First-principles data

At the CCSD(T)//ωB97X-D3(BJ) level, dissociative electron capture by gaseous CBr2I2 to give CBr2I + I⁻ (remark: not checked against measurements) shows a reaction threshold energy from thermochemistry at 0 K of -1.32 eV.

According to rev-vdW-DF2, Ni_2 on single-layer WSe2 (lowest-energy geometry found, no chemical reaction with the support) (remark: the same calculation in r2SCAN+rVV10 missed its lab check; an atom lies within the surface; the flat form isn't level) has an average adatom–adatom binding energy per atom of the cluster, isolated-adatom reference (positive = attractive) of 0.00 eV, a detachment energy of one atom to an isolated adatom of 0.01 eV and an E_form per atom (vs. bulk metal) of 2.08 eV.

According to RPBE//rev-vdW-DF2, the reaction Ir(acac)3* → Ir(CH3C(O)CC(CH3)O)(acac)2* + H* on Ir(111) precovered with 11.2 Al per nm² (1.61 nm² cell, acac: acetylacetonate) (remark: the surface itself rearranges; the layer rearranges into a higher form than its reference, and a lower one may exist; the search may have missed a lower arrangement of the layer) has a transition-state energy referenced to the vapor-phase reactant of 1.89 eV and a difference in gas-referenced transition-state energy between the covered and clean surfaces (covered − clean) of -0.19 eV.

At the r2SCAN+rVV10 level, a surface Si atom (bonded to 3 Si, and to O of the adsorbate; 0.4 Å below the adsorbate-free surface's top heavy atom) beside intact adsorbed W(CO)6 on unpassivated silicon (100) in the p(2×2) tilted-dimer structure (adsorbate coverage of 0.85 per nm²) (remark: at best metastable, as a reacted form is lower) shows a min. Si-Si bond distance of 2.35 Å, a longest Si–Si bond length of 2.40 Å and a Si(surface)-O(adsorbate) bond distance of 1.95 Å.